## elemental silicon (Si), manganese at a substitutional site (MnSi), charge 0, spin 3/2, about C3v symmetry, nucleus: Si with 4 Si at 2.34 to 2.36 Å, 5.92 Å from the atom with the most spin, mean of 3 alike
HSE06 hybrid DFT results
remark: may be spin-contaminated; the isotropic part lacks core polarization
isotropic ²⁹Si hyperfine parameter A_iso: -2.81 MHz
silicon-29 dipolar hyperfine coupling constant (A∥ − A_iso)/2: -0.37 MHz